Calculated properties

[LDA+SOC] 1T-hafnium diselenide (P-3m1) (remark: doubtful: the gap is so narrow that the bands may be crossed or inverted): computed bandgap energy = 0.13 eV [expt.: band gap 1.13 eV (CdI2 type, indirect, optical absorption)]